Computed values

[rev-vdW-DF2] W3MoTe8 in P-6m2, No. 187, +1.5% biaxial strain parallel to (0001): relative change in the (0001) interplanar spacing = -0.748 %
[PBEsol] Pd3Ni3GeSi2 in P-6, No. 174, -3% biaxial strain parallel to (0001): relative change in the (0001) interplanar spacing = 4.616 %
[PBEsol] BaW6O18 in P6mm, No. 183, +1.5% biaxial strain parallel to (0001): relative change in the (0001) interplanar spacing = -0.157 %
[rev-vdW-DF2] Ge2SbAuTe5 in P3m1, No. 156, +1% biaxial strain parallel to (0001): relative change in the (0001) interplanar spacing = -1.179 %
[PBEsol] Al2PBi in R-3m, No. 166, -2.4% biaxial strain parallel to (0001): relative change in the (0001) interplanar spacing = 2.711 %
[PBEsol] Zr5Sn3Se in P63/mcm, -0.8% biaxial strain in the (0001) plane: relative change in the (0001) interplanar spacing = 0.512 %
[PBEsol] ilmenite ZnSnO3, +2% biaxial strain parallel to (0001): relative change in the (0001) interplanar spacing = -1.823 %
[PBE+D3(BJ)] tsumoite (BiTe), -0.8% biaxial strain parallel to (0001): relative change in the (0001) interplanar spacing = 0.867 %
[PBEsol] ZrTi3N4 in R-3m, No. 166, +1.6% biaxial strain parallel to (0001): relative change in the (0001) interplanar spacing = -1.216 %
[r2SCAN] V3Sb2 in R-3m, No. 166, -2% biaxial strain parallel to (0001): relative change in the (0001) interplanar spacing = 1.048 %
[rev-vdW-DF2] Ge7SiC8 in P3m1, No. 156, -1.6% biaxial strain parallel to (0001): relative change in the (0001) interplanar spacing = 0.298 %
[r2SCAN] LaBiFe2O6 in R3, No. 146, -1.6% biaxial strain parallel to (0001): relative change in the (0001) interplanar spacing = 1.437 %